With DFT-PBE, we obtain for SrPbLa4O8 (space group Amm2) a mean Pb–neighbor distance (2 nearest neighbors) of 2.384 Å.